With MS2, we obtain for GaAlIn2O6 (space group R3) (remark: doubtful: it includes the strain energy of another functional's geometry) a ΔH_mix relative to InGaO3 (R32) and InAlO3 (R32) of -1.508 meV/atom.